Computed values

Within DFT-HSE06, a-InGaZnO (In:Ga:Zn = 4:2:3) with one O atom replaced by F (remark: a learned potential made the glass; not checked against measurements; the sites that gave a value needn't be typical) is found to have an RMS deviation of the O vacancy filling reaction energy from its site average (source ½F2, q = +2 unfilled and +1 filled, electron chemical potential at the CBM) of 0.33 eV.
Within DFT-r2SCAN, chlorine substituting for oxygen in amorphous indium gallium oxide with In:Ga = 3:1 (remark: a learned potential made the glass; not checked against measurements) is found to have an RMS deviation of the O vacancy filling reaction energy from its site average (source ½Cl2, q = +2 unfilled and +1 filled, electron chemical potential at the CBM) of 0.47 eV.
Within DFT-HSE06, chlorine substituting for oxygen in amorphous indium zinc oxide with In:Zn = 2:1 (remark: a learned potential made the glass; not checked against measurements) is found to have an RMS deviation of the O vacancy filling reaction energy from its site average (source ½Cl2, q = +2 unfilled and +1 filled, electron chemical potential at the CBM) of 0.94 eV.
Within DFT-HSE06, a-InGaZnO (In:Ga:Zn = 2:1:3) with one O atom replaced by N (remark: a learned potential made the glass; not checked against measurements, and a related check on crystals missed; the sites that gave a value needn't be typical) is found to have an RMS deviation of the O vacancy filling reaction energy from its site average (source ½N2, q = 0 unfilled and -1 filled, electron chemical potential at the CBM) of 0.46 eV and an RMS deviation of the O vacancy filling reaction energy from its site average (source ½N2, q = +2 unfilled and -1 filled, electron chemical potential at the CBM) of 0.69 eV.
Within HISS, a-InGaZnO (In:Ga:Zn = 1:2:1) with one O atom replaced by Cl (remark: a learned potential made the glass; not checked against measurements; the sites that gave a value needn't be typical) is found to have an RMS deviation of the O vacancy filling reaction energy from its site average (source ½Cl2, q = 0 unfilled and +1 filled, electron chemical potential at the CBM) of 0.63 eV and an RMS deviation of the O vacancy filling reaction energy from its site average (source ½Cl2, q = +2 unfilled and +1 filled, electron chemical potential at the CBM) of 0.50 eV.
Within DFT-r2SCAN, one N atom replacing one O atom in a-Ga2O3 (remark: a learned potential made the glass; not checked against measurements, and a related check on crystals missed) is found to have an RMS deviation of the O vacancy filling reaction energy from its site average (source ½N2, q = 0 unfilled and -1 filled, electron chemical potential at the CBM) of 0.52 eV and an RMS deviation of the O vacancy filling reaction energy from its site average (source ½N2, q = +2 unfilled and -1 filled, electron chemical potential at the CBM) of 0.81 eV.
Within HSE06 (relaxed in HSE06), Cl on O's site in amorphous In-Ga-Zn oxide (In:Ga:Zn = 2:1:2) (remark: a learned potential made the glass; not checked against measurements) is found to have an RMS deviation of the O vacancy filling reaction energy from its site average (source ½Cl2, q = 0 unfilled and +1 filled, electron chemical potential at the CBM) of 0.36 eV.
a-InGaZnO (In:Ga:Zn = 2:1:1) with one O atom replaced by N was studied in HSE06 (relaxed in HSE06) (remark: a learned potential made the glass; not checked against measurements, and a related check on crystals missed), where its RMS deviation of the O vacancy filling reaction energy from its site average (source ½N2, q = 0 unfilled and -1 filled, electron chemical potential at the CBM) equals 0.55 eV and its RMS deviation of the O vacancy filling reaction energy from its site average (source ½N2, q = +2 unfilled and -1 filled, electron chemical potential at the CBM) equals 0.64 eV.
one F atom replacing one O atom in a-InGaZnO4 at a reduced density of 5.53 g/cm³ was studied in HSE06 (relaxed in HSE06) (remark: a learned potential made the glass; not checked against measurements), where its RMS deviation of the O vacancy filling reaction energy from its site average (source ½F2, q = 0 unfilled and +1 filled, electron chemical potential at the CBM) equals 0.31 eV and its RMS deviation of the O vacancy filling reaction energy from its site average (source ½F2, q = +2 unfilled and +1 filled, electron chemical potential at the CBM) equals 0.44 eV.
N on O's site in amorphous In-Ga oxide (In:Ga = 1:2) was studied in HSE06 (relaxed in HSE06) (remark: a learned potential made the glass; not checked against measurements, and a related check on crystals missed), where its RMS deviation of the O vacancy filling reaction energy from its site average (source ½N2, q = 0 unfilled and -1 filled, electron chemical potential at the CBM) equals 0.71 eV and its RMS deviation of the O vacancy filling reaction energy from its site average (source ½N2, q = +2 unfilled and -1 filled, electron chemical potential at the CBM) equals 0.89 eV.
F on O's site in amorphous Ga-Zn oxide (Ga:Zn = 1:5) was studied in HISS (remark: a learned potential made the glass; not checked against measurements), where its RMS deviation of the O vacancy filling reaction energy from its site average (source ½F2, q = 0 unfilled and +1 filled, electron chemical potential at the CBM) equals 0.24 eV and its RMS deviation of the O vacancy filling reaction energy from its site average (source ½F2, q = +2 unfilled and +1 filled, electron chemical potential at the CBM) equals 0.55 eV.
chlorine substituting for oxygen in amorphous indium gallium oxide with In:Ga = 1:1 was studied in HSE06 (relaxed in HSE06) (remark: a learned potential made the glass; not checked against measurements; the sites that gave a value needn't be typical), where its RMS deviation of the O vacancy filling reaction energy from its site average (source ½Cl2, q = 0 unfilled and +1 filled, electron chemical potential at the CBM) equals 0.54 eV.